First-principles data

[PET-MAD-S 1.6+D3(BJ) (machine-learned potential)] cesium lithium bismuth bromide Cs2LiBiBr6 (space group Fm-3m): mean atomic volume = 34.0 Å³ per atom
[r2SCAN meta-GGA] Al3PAs2 (space group P63mc), -1% uniaxial strain along [1-100] (remark: without LO-TO splitting): top zone-centre optical mode = 460 1/cm
[SevenNet-0 (machine-learned potential)] magnesium lanthanum tin oxide MgLa2SnO6 (space group R-3): ΔEf = -2.82 eV/atom
[DFT (PBEsol)] W2IrNi (space group P4/mmm): mean atomic volume = 13.9 Å³ per atom
[HSE06 hybrid DFT] hafnium silver sulfide HfAg3S4 (space group P-43m): ΔEf = -0.58 eV/atom
[revTPSS] Mg3GeC2N6 (space group C2/m): CBM effective mass = 0.63 m₀
[r²SCAN+D3(BJ)] tin platinum sulfide SnPtS4 (space group P-3m1): ΔEf = -0.53 eV/atom
[r2SCAN meta-GGA] Ca-Ta-Ir-Al compound CaTaIr2Al (space group I-4m2), on the lattice of CaZrIr2Al: resistivity ρ at 300 K = 46.0 μΩ cm
[r²SCAN+D3(BJ)-ATM] Sr2ZnO2Cl2 (space group C2/m): lowest zone-center optical phonon frequency (negative if imaginary) = 86.13 1/cm, average ε∞ = 3.235, directionally averaged long-wavelength refractive index = 1.799
[PBEsol+D3] magnesium cadmium zinc telluride MgCd5ZnTe7 (space group R3m): CBM effective mass = 0.07 m₀
[PET-OMAD-S (machine-learned potential)] Sn4PN7 (space group R3): mean atomic volume = 12.2 Å³ per atom
[PET-MAD-S 1.6 (machine-learned potential)] ZnTiGa2 (space group P4/mmm): ΔEf = -0.40 eV/atom
[PET-MAD-S 1.6 (machine-learned potential)] Ba-Ag-In compound Ba2Ag2In (space group Immm): modulus of rigidity (Hill average) = 12.33 GPa, Young's modulus E in the Hill approximation = 32.63 GPa, Poisson's ratio (Voigt–Reuss–Hill average) = 0.323, longitudinal sound speed in the polycrystalline material = 2.722 km s⁻¹, aggregate shear-wave velocity VS = 1.392 km s⁻¹, θD from the mean sound velocity = 146.9 K
[r2SCAN meta-GGA] lithium scandium iridium arsenide LiScIrAs (space group F-43m): mean atomic volume = 14.9 Å³ per atom
[HSE06 hybrid DFT] tantalum niobium nitride TaNb2N3 (space group P4/mmm): mean atomic volume = 12.5 Å³ per atom
[r2SCAN meta-GGA] hafnium tin carbide Hf2SnC (space group R3m): ΔEf = -0.84 eV/atom
[PET-OMat-S (machine-learned potential)] NaGeO6I (space group P312), -1% biaxial strain in the (0001) plane: mean atomic volume = 13.0 Å³ per atom
[DFT-LDA] ordered SbSe1.5S0.5 (space group Cm): CBM effective mass = 0.22 m₀
[PBEsol+D3(BJ)] MgAl4As4Se (space group R3m): theoretical band gap = 1.35 eV
[DFT (PBEsol)] scandium gold oxide ScAuO2 (space group P63/mmc), -0.5% biaxial strain in the (0001) plane: a-axis lattice constant = 3.197 Å, c-axis lattice parameter = 12.16 Å, density ρ = 8.449 g/cm³, nearest-neighbor distance averaged over all atoms = 2.053 Å, shortest Au–neighbor distance in the first coordination shell = 2.037 Å, maximum distance from Au to its first-shell neighbors = 2.037 Å
[DFT (PBEsol)] ordered GaP0.4As0.2Sb0.4 (space group R3m): bulk modulus K = 64 GPa
[DFT (PBEsol)] Be4Mg3Se2Te5 (space group R3m): hole effective mass (harmonic mean over directions) = 0.458 m₀, modulus of rigidity (Hill average) = 21.84 GPa, Young's modulus E in the Hill approximation = 57.19 GPa, c11 = 82.19 GPa, c12 = 31.02 GPa
[MS-B86bl] CuGeF6 (space group P-1) (remark: doubtful: it includes the strain energy of another functional's geometry): ΔEf = -1.93 eV/atom
[rVV10] Hf2SnSe4Te2 (space group C2/m) (remark: doubtful: the cell and its end members may not have kept one structure): mixing enthalpy with respect to C2/m Hf3Se4Te2 and C2/m Sn3Se4Te2 = 52.87 meV atom⁻¹
[MS0] kesterite-type Cu2ZnSiTe4: ΔEf = -0.16 eV/atom
[DFT-LDA] rubidium yttrium thallium selenide RbY2TlSe4 (space group P-6m2) (remark: doubtful: it includes the strain energy of another functional's geometry): ΔEf = -1.56 eV/atom
[HSE12] Ni-Cu-Sn compound NiCu2Sn2 (space group P-6m2): density of states within about 0.2 eV of the Fermi energy = 0.174 states/eV per atom
[MACE-MPA-0 (machine-learned potential)] ordered Ga0.5In0.5S (space group R3m) (remark: without LO-TO splitting): top zone-centre optical mode = 293 1/cm
[DFT (PBEsol)] Sc4SnO8 (space group C2/m): mean atomic volume = 12.6 Å³ per atom
[r2SCAN meta-GGA] sodium sulfide NaS (space group P-1), on the lattice of NaSe: static εr = 7.7
[PET-OMAD-S (machine-learned potential)] K2S (space group Fm-3m), +1% uniaxial strain along [111]: Tr(κL)/3 at 300 K = 3.348 W/(m·K), κ_lat ⊥ c at 300 K = 3.384 W/(m·K), lattice thermal conductivity κL along c at 300 K = 3.275 W/(m·K), isotopically pure lattice thermal conductivity κ_pure at 300 K, averaged over x, y and z = 3.370 W/(m·K)
[HSE06 hybrid DFT] Sc2SnGeO7 (space group Cm): mean atomic volume = 13.4 Å³ per atom